When brittle cleavage parallel to the (311) crystallographic plane of Si (silicon) [#227] (cleaved along a stepped path, lateral cell parameters 7.69 Å, 13.33 Å and 73°) is calculated with r2SCAN+rVV10 on r2SCAN geometries (remark: not checked against measurements), the work of cleavage into two relaxed surfaces with the energetically most favourable structure found at the r2SCAN level is 3.27 J/m².
We ran HSE06 on r2SCAN geometries on β-phase Ga2O3 (C2/m) at a doping level of 1.6×10²¹ cm⁻³ (Y substituting for 4.17% of the Ga atoms) (ordered array of neutral impurities, 6 nearest-neighbor O, pure host's r2SCAN lattice, local symmetry Cs, spin-orbit coupling neglected) (remark: not checked against measurements) and found that its folding-corrected conduction band slope dE/dk relative to the undoped band's, at the energy one electron per dopant would fill up to is 1, its unfolded conduction band (CB) weight at the Fermi level for an electron density equal to the dopant density is 94 %, its projection of the conduction band onto Y atoms at the Fermi energy for one electron per dopant atom is 0.8 % and its conduction-band character from the original atom on the dopant site before substitution, at the one-electron-per-dopant Fermi level is 2.1 %.
When a pair of neutral V and Sr atoms in vacuum (lowest state found, E(AB) − E(A) − E(B)) is calculated with scalar-relativistic ωB97M-V (remark: not checked against measurements), the interaction energy at a separation of 2 Å is 2.239 eV, the interaction energy at a separation of 2.2 Å is 1.116 eV, the interaction energy at a separation of 2.4 Å is 0.601 eV and the interaction energy at a separation of 2.6 Å is 0.412 eV.
We ran rev-vdW-DF2//r2SCAN+rVV10 on GaMe3 adsorbed on GaN(0001), with NH2 on three in four of the top Ga atoms and NH3 on the rest (coverage 0.95 per nm², intact) (remark: not checked against measurements; the slab has an unscreened polarization field) and found that its ΔE_ads (negative means binding) is -0.60 eV.
When a single Rh adatom at a B step (with a triangular microfacet) of Cu(111) is calculated with DFT (PBEsol) (remark: the adatom is metastable, as it's lower once it enters or rearranges the surface), the energy at the lower step edge relative to the terrace is -1.114 eV.
When perovskite SrTiO3 with 1 Na for Sr and 1 F for O in 4 formula units (lowest arrangement found, stress-free, space group Cm, pseudocubic axes a ≤ b ≤ c) is calculated with DFT-LDA (remark: not checked against measurements), the cell parameter a is 3.814 Å, the unit cell parameter b is 3.860 Å, the c-axis length is 3.862 Å, the V/Z is 56.85 Å³, the average cation–anion–cation bond angle between linked octahedra is 166.8 degrees and the max. cell-angle deviation from 90° is 0.1 degrees.
When a Si dangling bond (backed by three Si, a model of the Pb1 centre) with added CH3 near the interface of SiO2 on (001) silicon (0.7 Å from interface 2 on the Si side) is calculated with r2SCAN meta-GGA (remark: one site in one model; shallow levels aren't counted; a lower structure may be missing), the Fermi-level-independent charge state within the band gap of Si is 0.00 e.
When the aqueous cleavage of the Si-N bond of Si(NH2)2-NH in the ring Si(NH2)2NH(SiH2NH) (a cluster model of silicon nitride) by H3PO4 (3 further explicit waters, etchant at 1 mol/L, associative path) is calculated with r2SCAN-D4/SMD//B3LYP-D4 (remark: this method missed its lab check), the G(reactant complex) − G(separated reactants) at 25 °C is -10.7 kJ mol⁻¹, the relative Gibbs energy of TS1 (Si-O formation, 25 °C, separated reactants taken as zero) is 4.4 kJ mol⁻¹, the Gibbs free energy at 25 °C of adduct intermediate Int1 referenced to the infinitely separated reactants is -48.0 kJ mol⁻¹, the ΔG(separated reactants → adduct Int2) at 25 °C is -99.0 kJ mol⁻¹, the Gibbs free energy of TS3 (Si-N bond cleavage) relative to the separated reactants at 25 °C is -94.0 kJ mol⁻¹ and the product-complex free energy at 25 °C, referenced to the free reactants is -173.2 kJ mol⁻¹.